Calculated properties

Task: estimate the B2GP-PLYP-D3(BJ)//ωB97X-D3(BJ) result for the gas-phase dissociative ionization e⁻ + Hf(O)H → HfH⁺ + O + 2 e⁻ (remark: not checked against measurements).
Answer: thermochemical threshold energy at 0 K 14.70 eV

Task: estimate the ωB97M-V//ωB97X-D3(BJ) result for the gas-phase dissociative electron attachment e⁻ + tBuOH → OtBu⁻ + H (parent molecule: tert-butanol) (remark: not checked against measurements).
Answer: thermochemical threshold energy at 0 K 2.67 eV

Q: What does B2GP-PLYP-D3(BJ)//ωB97X-D3(BJ) give for the EI fragmentation CrF + e⁻ → F⁺ + Cr + 2e⁻ in the gas phase (remark: not checked against measurements)?
A: The thermochemical threshold energy at 0 K is 22.20 eV.

Task: estimate the CCSD(T)//ωB97X-D3(BJ) result for the gas-phase dissociative ionization e⁻ + ZrH2F2 → ZrHF2 + H⁺ + 2 e⁻ (remark: not checked against measurements).
Answer: thermochemical threshold energy at 0 K 16.75 eV

Q: What does CCSD(T)//ωB97X-D3(BJ) give for the gas-phase dissociative ionization e⁻ + TeOF2 → TeF2⁺ + O + 2 e⁻ (remark: not checked against measurements)?
A: The thermochemical threshold energy at 0 K is 13.67 eV.

Task: estimate the r2SCAN-D4//ωB97X-D3(BJ) result for the gas-phase dissociative ionization e⁻ + AlCl2(Me-amd) → AlCl2⁺ + Me-amd + 2 e⁻ (Me-amd: N,N'-dimethylacetamidinato) (remark: not checked against measurements).
Answer: thermochemical threshold energy at 0 K 13.01 eV

Task: estimate the CCSD(T)//ωB97X-D3(BJ) result for the gas-phase dissociative electron attachment e⁻ + SiH3(CH2Ph) → SiH2(CH2Ph)⁻ + H (remark: not checked against measurements).
Answer: thermochemical threshold energy at 0 K 2.42 eV

Q: What does B2GP-PLYP-D3(BJ)//ωB97X-D3(BJ) give for the electron-induced heterolytic cleavage SnF(OH)₃ → Sn(OH)₃⁺ + F⁻ in the gas phase (remark: not checked against measurements)?
A: The thermochemical threshold energy at 0 K is 9.46 eV.

Q: What does CCSD(T)//ωB97X-D3(BJ) give for AuCl₂⁺ formation from gas-phase AuCl₃ (e⁻ + AuCl₃ → AuCl₂⁺ + Cl + 2e⁻) (remark: not checked against measurements; a ground state's spin is unsure)?
A: The thermochemical threshold energy at 0 K is 12.15 eV.

Q: What does B2GP-PLYP-D3(BJ)//ωB97X-D3(BJ) give for the gas-phase dissociative ionization e⁻ + AsCl2(NEtMe) → AsCl2 + NEtMe⁺ (rearranged) + 2 e⁻ (remark: not checked against measurements)?
A: The thermochemical threshold energy at 0 K is 7.77 eV.

Q: What does PBE0-D3(BJ)//ωB97X-D3(BJ) give for the gas-phase ion-pair formation e⁻ + Rh(MeCp)(C2H4) → Rh(C2H4)⁺ + MeCp⁻ + e⁻ (remark: not checked against measurements)?
A: The thermochemical threshold energy at 0 K is 8.69 eV.

Task: estimate the CCSD(T)//ωB97X-D3(BJ) result for the gas-phase ion-pair process e⁻ + ZrCl(OH) → ZrCl⁺ + OH⁻ + e⁻ (remark: not checked against measurements; a ground state's spin is unsure).
Answer: thermochemical threshold energy at 0 K 10.54 eV

Q: What does B2GP-PLYP-D3(BJ)//ωB97X-D3(BJ) give for the gas-phase ion-pair formation e⁻ + Ir(PF3)3 → Ir(PF3)2⁺ + PF3⁻ + e⁻ (remark: not checked against measurements)?
A: The thermochemical threshold energy at 0 K is 9.88 eV.

Q: What does B2GP-PLYP-D3(BJ)//ωB97X-D3(BJ) give for the gas-phase dissociative electron attachment e⁻ + SiF3(acac) → SiF2(acac) + F⁻ (acac: acetylacetonato) (remark: not checked against measurements)?
A: The thermochemical threshold energy at 0 K is 1.71 eV.

Task: estimate the B2GP-PLYP-D3(BJ)//ωB97X-D3(BJ) result for the gas-phase EI fragmentation pathway W(CO)₃(N₂) + e⁻ → [W(CO)₂(N₂)]⁺ + CO + 2e⁻ (remark: not checked against measurements).
Answer: thermochemical threshold energy at 0 K 10.44 eV

Q: What does PBE0-D3(BJ)//ωB97X-D3(BJ) give for the gas-phase dissociative ionization e⁻ + GaMe2(dmp) → GaMe2 + dmp⁺ (rearranged) + 2 e⁻ (dmp: 3-dimethylaminopropyl) (remark: not checked against measurements)?
A: The thermochemical threshold energy at 0 K is 8.71 eV.

Task: estimate the B2GP-PLYP-D3(BJ)//ωB97X-D3(BJ) result for the gas-phase ion-pair formation e⁻ + ZrMeF → ZrMe⁺ + F⁻ + e⁻ (remark: not checked against measurements; a ground state's spin is unsure).
Answer: thermochemical threshold energy at 0 K 9.46 eV

Q: What does ωB97M-V//ωB97X-D3(BJ) give for the gas-phase dissociative electron attachment e⁻ + SnMe3(SMe) → SnMe2(SMe)⁻ + CH3 (remark: not checked against measurements)?
A: The thermochemical threshold energy at 0 K is 0.86 eV.

Q: What does PBE0-D3(BJ)//ωB97X-D3(BJ) give for the reaction TiCl(OH)(g) + e⁻ → TiCl(g) + OH⁻(g) (remark: not checked against measurements)?
A: The thermochemical threshold energy at 0 K is 3.53 eV.

Task: estimate the B2GP-PLYP-D3(BJ)//ωB97X-D3(BJ) result for the gas-phase dissociative ionization e⁻ + FeF2(CO) → FeF2⁺ + CO + 2 e⁻ (remark: not checked against measurements).
Answer: thermochemical threshold energy at 0 K 11.39 eV

Q: What does ωB97M-V//ωB97X-D3(BJ) give for the gas-phase ion-pair formation e⁻ + Ru(allyl)2(cod) → Ru(allyl)2⁻ + cod⁺ + e⁻ (cod: 1,5-cyclooctadiene) (remark: not checked against measurements)?
A: The thermochemical threshold energy at 0 K is 9.74 eV.

Q: What does CCSD(T)//ωB97X-D3(BJ) give for the gas-phase electron-impact dissociative ionization YO + e⁻ → Y⁺ + O + 2e⁻ (remark: not checked against measurements; a ground state's spin is unsure)?
A: The thermochemical threshold energy at 0 K is 13.27 eV.

Q: What does PBE0-D3(BJ)//ωB97X-D3(BJ) give for the gas-phase dissociative electron attachment e⁻ + SnMeF3 → SnF3⁻ + CH3 (remark: not checked against measurements)?
A: The thermochemical threshold energy at 0 K is -1.06 eV.

Q: What does CCSD(T)//ωB97X-D3(BJ) give for the gas-phase dissociative electron attachment e⁻ + SiMe2(vinyl) → SiMe(vinyl) + CH3⁻ (remark: not checked against measurements)?
A: The thermochemical threshold energy at 0 K is 2.53 eV.

Task: estimate the CCSD(T)//ωB97X-D3(BJ) result for dissociative electron capture by gaseous PHCl₂ to give PHCl⁻ and atomic chlorine (remark: not checked against measurements).
Answer: thermochemical threshold energy at 0 K 1.81 eV

Task: estimate the r2SCAN-D4//ωB97X-D3(BJ) result for the gas-phase dissociative electron attachment e⁻ + SiCl(NH3) → Si(NH3) + Cl⁻ (remark: not checked against measurements).
Answer: thermochemical threshold energy at 0 K 0.74 eV

Q: What does ωB97M-V//ωB97X-D3(BJ) give for gas-phase H₂O⁺ formation via e⁻ + GeCl₂(OH₂) → GeCl₂ + H₂O⁺ + 2e⁻ (remark: not checked against measurements)?
A: The thermochemical threshold energy at 0 K is 13.03 eV.

Task: estimate the B2GP-PLYP-D3(BJ)//ωB97X-D3(BJ) result for the gas-phase electron-impact dissociative ionization SbH₃ + e⁻ → H⁺ + SbH₂ + 2e⁻ (remark: not checked against measurements).
Answer: thermochemical threshold energy at 0 K 16.28 eV

Q: What does CCSD(T)//ωB97X-D3(BJ) give for the gas-phase dissociative electron attachment e⁻ + GaF2I → GaF2⁻ + I (remark: not checked against measurements)?
A: The thermochemical threshold energy at 0 K is 0.05 eV.

Q: What does ωB97M-V//ωB97X-D3(BJ) give for the gas-phase dissociative ionization e⁻ + MoMeCl3 → MoMeCl2⁺ + Cl + 2 e⁻ (remark: not checked against measurements)?
A: The thermochemical threshold energy at 0 K is 12.15 eV.

Q: What does B2GP-PLYP-D3(BJ)//ωB97X-D3(BJ) give for the gas-phase dissociative electron attachment e⁻ + AlF3(SMe2) → AlF2(SMe2) + F⁻ (remark: not checked against measurements)?
A: The thermochemical threshold energy at 0 K is 3.65 eV.

Q: What does PBE0-D3(BJ)//ωB97X-D3(BJ) give for the gas-phase dissociative electron attachment e⁻ + SiMeI → SiI + CH3⁻ (remark: not checked against measurements)?
A: The thermochemical threshold energy at 0 K is 3.01 eV.